DFT results

Compound, Symmetry, System, Functional, Remark, Result
a 5-layer stack of InSe in AbbA CaaC BccB CaaC AbbA stacking, -, "sites lettered from the bottom, anions in capitals", optB86b-vdW, not checked against measurements; sensitive to the choice of valence shells, out-of-plane distance between the interfacial atomic planes of layers 1 and 2 from the bottom 3.015 angstrom; out-of-plane distance between the interfacial atomic planes of layers 2 and 3 from the bottom 3.012 angstrom; out-of-plane distance between the interfacial atomic planes of layers 3 and 4 from the bottom 3.012 angstrom; out-of-plane distance between the interfacial atomic planes of layers 4 and 5 from the bottom 3.015 angstrom
interstitial H in amorphous In-Ga-Sn-Zn oxide (In:Ga:Sn:Zn = 2:1:1:2), -, 145-atom sample no. 6, HSE06 (relaxed in HSE06), "a learned potential made the glass; the activation energy is too high, to judge by measurements on In-Ga-Zn oxides", "long-range migration barrier from the lowest-energy site, charge state +1 1.66 eV"
hexagonal NbSi2, #180, W interstitial, r²SCAN, -, "QTAIM atomic charge q(W) -1.16 e; W site moment, m(W) 0 μ_B; defect relaxation volume 26.3 Å³; shortest tungsten-silicon distance 2.28 angstrom; shortest tungsten-niobium distance 2.58 angstrom"
monoclinic ZrO2, P21/c, "Nb on Zr's site next to interstitial F, charge +1, spin 1/2, about C1 symmetry, nucleus: Zr with 7 O at 2.07 to 2.26 Å, 2.2 Å from the atom with the most spin", HSE06, "a lower, rearranged state exists; the isotropic part is numerically unsure by about 3 MHz; the isotropic part lacks core polarization", ⁹¹Zr isotropic hyperfine coupling constant 9.20 MHz
gas-phase reaction Rh(hfac)(CO)2 + SiH2Cl2 → RhH(SiHCl2)(hfac)(CO)2, -, hfac: hexafluoroacetylacetonate, PW6B95-D3(BJ)//ωB97X-D3(BJ), the same calculation in ωB97M-V missed its lab check on activation energies, enthalpic barrier at 298 K from infinitely separated reactants along the singlet reaction path 51.2 kJ mol⁻¹
a single Zn adatom on Cu(110), -, -, transition-state theory on RPBE with r2SCAN+rVV10's prefactor, the same calculation in r2SCAN+rVV10 missed its lab check on barriers, hop frequency per pathway in the easiest direction at 25 °C 6.2e+08 s⁻¹; hop frequency per pathway in the easiest direction at 100 °C 3.2e+09 s⁻¹; hop frequency per pathway in the easiest direction at 250 °C 2.1e+10 s⁻¹; hop frequency per pathway in the easiest direction at 400 °C 5.9e+10 s⁻¹
hydroxylated α-Al2O3(0001) slab bearing 15.3 bridging OH per square nanometer of surface, -, "band of the O-H stretch of hydrogen-bonded OH bonded to two Al (the 3rd highest in wavenumber of 4 such; one mode per cell) at the reacting site after the step O-H* + (O)2HfCl2* → (O)3HfCl* + HCl (earlier: HfCl4 binds at O-H and loses Cl as HCl, then the grafted group loses Cl as HCl to another O-H), 1.4 nm² cell", PBEsol, "not checked against measurements; the product may have lower forms; rough, from few k-points", IR band intensity per simulation cell (sum over both field directions parallel to the surface) 600 km/mol
polar orthorhombic (Pca21) HfO2 with Y on 9.38% of the cation sites and V on 9.38% of the cation sites, -, "stress-free, one quasi-random Hf26Y3V3O64 cell, uniform polarization reversal with oxygen crossing the cation planes, through Pbcm", r²SCAN, the same calculation in r2SCAN+rVV10 missed its lab check; real films switch at far lower fields, "Ec (intrinsic, max. path slope, forward) 16.2 MV/cm; backward-switching intrinsic Ec, from the steepest gradient of the energy–polarization path 15.7 MV/cm"
Ni(iPr-dad)2 adsorbed on Al-terminated NiAl(100), -, "iPr-dad: 1,4-diisopropyl-1,4-diazabutadiene", rev-vdW-DF2, this method missed its lab check on binding energies, "ΔG_ads (harmonic approximation, 200 °C, 10 Pa) -1.07 eV; ΔG_ads (harmonic approximation, 300 °C, 10 Pa) -0.73 eV; ΔG_ads (harmonic approximation, 400 °C, 10 Pa) -0.40 eV"
amorphous indium gallium zinc oxide with an atomic ratio of In:Ga:Zn = 1:4:1, -, "Ga atom (bonded to 5 O at 1.83 to 2.06 Å), defect-free, quenched sample 7", r2SCAN with semicore states, "such values missed their lab check; a learned potential made the glass; the sign means little, as η is near 1", ⁷¹Ga quadrupole coupling constant (C_Q) 11.6 MHz
monoclinic (P21/c) HfO2 with La on 6.25% of the cation sites and H on 3.12% of the anion sites, -, "stress-free, one quasi-random Hf30La2O62H2 cell", HSE06 on r2SCAN+rVV10 geometries, not checked against measurements, "ΔE_HOMO relative to the polar Pca2_1 phase, aligned at the anions -0.02 eV; conduction-band offset relative to the polar Pca21 phase (anion-aligned) -0.04 eV"
reaction Ti(N(CH3)2)3* → Ti(N(CH3)2)2* + N(CH3)2* on Si/Ti-terminated C54-TiSi2(131) (axes a < b < c), -, -, rev-vdW-DF2, this method puts whole depositions too far uphill, energy of reaction with all species adsorbed separately -0.16 eV